First-principles data

La1 Sb1 Sn2 [P4/mmm, No. 123], Sb-site As, sublattice concentration 1/8 by r²SCAN → energy of substitution -0.09 eV
high-pressure clinoenstatite (MgSiO3) [C2/c, No. 15], Si-site Ag, sublattice concentration 1/8 by PBEsol → energy of substitution 11.21 eV
As2 S1 Se2 [C2/m, No. 12], Se-site I (3-fold site), sublattice concentration 1/12 by r2SCAN+D3(BJ) → energy of substitution 0.26 eV
AuIn2 [P31m], Pt substituting for Au (site 1 of 2), 1 in 9 by r²SCAN → energy of substitution -0.89 eV